- LaCo$_{2}$Cu in R-3m: r2SCAN modulus of the cobalt nuclear quadrupole coupling e²Qq/h 69.4 MHz, maximum cobalt nuclear quadrupole resonance (NQR) frequency 14.9 MHz, electric field gradient V$_{zz}$ at Cu 5.65 ×10²¹ V/m², η$_{Q}$(Cu) 0.00, modulus of the copper nuclear quadrupole coupling e²Qq/h 30.0 MHz, maximum copper nuclear quadrupole resonance (NQR) frequency 15.0 MHz
- Sr2GaSi in P21/m: r2SCAN wavelength of the reflectance dip 520 nm, dip reflectance 39 %
- C22H32N4O4 in P-1: r²SCAN+rVV10 elastic stiffness C11 26.6 GPa, elastic stiffness C12 8.0 GPa, elastic stiffness C13 8.0 GPa, elastic stiffness C22 34.2 GPa, elastic stiffness C23 10.5 GPa, elastic stiffness C33 15.3 GPa
- Sc$_{6}$Ni$_{18}$Si$_{11}$ in Immm: r2SCAN V/N 12.3 Å3/atom
- EuCu$_{6}$P$_{2}$ in P4/mmm: r2SCAN spontaneous magnetization 0.60 T, DOS spin polarization at E$_{F}$ 35 %
- Ca$_{2}$ZrMoO$_{6}$ in P-1: r²SCAN+U shifted to the HSE06 gap n at 589 nm along the indicatrix axis 49° from the crystallographic c axis 2.22, 589 nm refractive index along an indicatrix axis inclined at 11° to a 2.30, index of refraction at 589 nm along a principal axis tilted 15° from b 2.31
- LiBaLaS3 in Pnma: r²SCAN+rVV10 shifted to the HSE06 gap refractive index n (λ → ∞) 2.32, electronic dielectric constant 5.39, refractive index at 589 nm 2.44, optical anisotropy Δn in the long-wavelength limit 0.022, optical birefringence at 589 nm 0.031, direct absorption edge (α = 1 μm⁻¹) 3.22 eV
- CeNbO$_{4}$Cl in C2/m: r²SCAN shifted to the HSE06 gap direct absorption edge (α = 1 μm⁻¹) 2.90 eV, theoretical optical absorption onset relative to E$_{g}$ 0.17 eV, direct absorption edge (α = 10 μm⁻¹) 3.11 eV, optical absorption coefficient for vertical transitions at a wavelength of 589 nm 0.00 per μm, ideal solar cell efficiency η (thickness L = 0.5 μm, direct absorption) 5.9 %
- EuPdIn in Pnma: r2SCAN modulus of the palladium nuclear quadrupole coupling e²Qq/h 145 MHz, maximum palladium nuclear quadrupole resonance (NQR) frequency 41.6 MHz, electric field gradient V$_{zz}$ at In -8.30 ×10²¹ V/m², η$_{Q}$(In) 0.08, modulus of the indium nuclear quadrupole coupling e²Qq/h 155 MHz, maximum indium nuclear quadrupole resonance (NQR) frequency 25.8 MHz
- Sc$_{2}$ZrIr in Pnma: r2SCAN d$_{NN}$(Zr–Ir) 2.56 Å, d$_{NN}$(Sc–Ir) 2.68 Å
- PdPtBr6 in P-31m: r²SCAN+rVV10 electric field gradient V$_{zz}$ at Br 48.1 ×10²¹ V/m², η$_{Q}$(Br) 0.86, modulus of the bromine nuclear quadrupole coupling e²Qq/h 359 MHz, maximum bromine nuclear quadrupole resonance (NQR) frequency 201 MHz
- Nb$_{4}$InC$_{2}$Se in P-6m2: r2SCAN product of resistivity and electron mean free path along the least favourable axis 40.8 ×10⁻¹⁶ Ω m²
- C$_{7}$H$_{9}$BO$_{3}$ in P2$_{1}$/c: r²SCAN+rVV10 electric field gradient V$_{zz}$ at B 3.06 ×10²¹ V/m², η$_{Q}$(B) 0.47, modulus of the boron nuclear quadrupole coupling e²Qq/h 3.00 MHz, maximum boron nuclear quadrupole resonance (NQR) frequency 1.55 MHz
- InSnSb$_{2}$ in R-3m: r²SCAN+rVV10 interband imaginary permittivity ε″ at 3 eV 8.6, interband imaginary permittivity ε″ at 5 eV 4.2
- Y$_{2}$Pd$_{2}$Ga$_{3}$ in C2/m: r2SCAN elastic stiffness C44 67.9 GPa, elastic stiffness C55 42.5 GPa, elastic stiffness C66 31.8 GPa, elastic stiffness C15 5.0 GPa, elastic stiffness C25 -7.6 GPa, elastic stiffness C35 8.6 GPa
- C$_{16}$H$_{12}$Cl$_{2}$O$_{2}$S in P-1: r²SCAN+rVV10 shifted to the HSE06 gap 589 nm refractive index along an indicatrix axis inclined at 18° to a 1.61, index of refraction at 589 nm along a principal axis tilted 21° from b 1.96, n at 589 nm along the indicatrix axis 24° from the crystallographic c axis 2.36
- Co(BF4)F in C2/c: r²SCAN+U elastic stiffness C44 6.0 GPa, elastic stiffness C55 31.9 GPa, elastic stiffness C66 8.0 GPa, elastic stiffness C15 4.6 GPa, elastic stiffness C25 10.4 GPa, elastic stiffness C35 -14.7 GPa
- La$_{2}$RhSe in Cmcm: r²SCAN+rVV10 ω$_{p}$ 3.43 eV, rms band velocity at the Fermi level 3.93 ×10⁵ m/s, ρ$_{0λ}$ product 18.7 ×10⁻¹⁶ Ω m², plasma frequency along the direction where it is lowest 1.27 eV, maximum Drude plasma frequency 4.25 eV, product of resistivity and electron mean free path along the most favourable axis 12.8 ×10⁻¹⁶ Ω m²
- manganostibite (Mn$_{7}$SbO$_{8}$(AsO$_{4}$)): r²SCAN+U effective mass of holes in the a direction 3.8 m₀
- Cs$_{3}$Mg$_{2}$CoH$_{9}$ in C2/m: r2SCAN net magnetic moment μ 0.00 μ_B/atom
- Sc11Zn4In9 in Cmmm: r2SCAN V/N 21.0 Å3/atom
- C$_{13}$H$_{9}$Cu$_{2}$IN$_{4}$ in P2$_{1}$/m: r²SCAN+rVV10 energy separation ΔE to the next valence band 0.00 eV
- YMg$_{2}$Zn$_{9}$ in R-3m: r2SCAN E$_{form}$ -0.24 eV/atom
- NiHfF$_{6}$ in Fm-3m: r²SCAN+U η$_{Q}$(F) 0.00
- Mg$_{2}$Ag$_{3}$Zn$_{2}$ in C2/m: r2SCAN unscreened intraband plasma energy 7.50 eV, smallest eigenvalue of the unscreened plasma frequency tensor 7.30 eV, lowest volume plasmon energy E$_{p}$ 9.07 eV, Q$_{LSP}$ (−ε′/ε″) at 633 nm 0.62, solar-weighted absorptance of an optically thick sample 23 %, visible light transmittance of a 10 nm film 22 %
- C$_{12}$H$_{14}$ClN$_{3}$ in P-1: r²SCAN+rVV10 E above hull 255 meV atom⁻¹, cohesive energy per atom 4.72 eV/atom, crystallographic density D$_{x}$ 1.41 g/cm^3
- EuMn2Sb2 in P-3m1: r²SCAN+rVV10 Eu spin moment magnitude (with SOC) 6.82 μ_B, Mn spin moment magnitude (with SOC) 4.21 μ_B, spin contribution to the total magnetic moment with SOC 6.97 μB per formula unit
- K$_{2}$CoSi$_{3}$O$_{8}$ in P1: r²SCAN+U d$_{NN}$(Si–O) 1.58 Å, d$_{NN}$(Co–O) 1.96 Å, d$_{NN}$(K–O) 2.61 Å
- KFeH$_{4}$P$_{4}$O$_{14}$ in P-1: r²SCAN+U+rVV10 average Bader charge of K 0.90 e, average Bader charge of Fe 2.08 e, average Bader charge of H 0.68 e, average Bader charge of P 3.89 e, average Bader charge of O -1.52 e
- Mn$_{3}$NiAs$_{2}$ in Pmc2$_{1}$: r2SCAN d$_{NN}$(Ni–As) 2.38 Å, d$_{NN}$(Mn–As) 2.43 Å
- ZnGa$_{8}$Al$_{5}$ in I-4: r2SCAN product of resistivity and electron mean free path along the least favourable axis 14.2 ×10⁻¹⁶ Ω m²
- Mg$_{8}$CuAu$_{2}$ in C2/m: r2SCAN (remark: metallic, and in good metals electrons carry most of the heat) bulk modulus divided by modulus of rigidity 2.01, longitudinal sound velocity 4.35 km/s, speed of sound (transverse waves) 2.38 km/s, Debye sound velocity v$_{D}$ 2.65 km/s, Debye characteristic temperature 295 K, minimum phonon thermal conductivity 0.71 W/(m K)